Calculated properties

Crystal  Space group  Method  Bulk modulus K [GPa]
Fe2MnSnN  P4/mmm, #123  PET-OMat-S (machine-learned potential)  80
TiNi3  I4/mmm  MACE-MPA-0 (machine-learned potential)  180
V5Ga2Si  I4/mcm, #140  HSE06  190
Ca4HfNb3N8  R-3m, #166  PET-OMat-S (machine-learned potential)  180
CaCuPtGe2  I-4m2, #119  PBEsol  98
Si4CGe3  Cm, #8  r2SCAN  99
WInO4  Cmmm, #65  PBEsol  200
Mg4La2PtPd  Amm2  PBEsol  62
La2ScInO6  P21/c  MACE-MPA-0 (machine-learned potential)  149
Mg4NbRh5  P4/mmm, #123  PBEsol  135
ordered Mo2.5W0.5Si  P-4m2, #115  HSE06  283
RaGaAs  P3m1, #156  PBEsol  40
ScGeTe  P4/nmm  PET-OMat-S (machine-learned potential)  64
AgHg2GaS2Se2  Cm  SevenNet-0 (machine-learned potential)  21
Ta8V3Mo  I4mm, #107  r2SCAN  203
ordered Nb2Te2.5S0.5  Cm, #8  MACE-MPA-0 (machine-learned potential)  44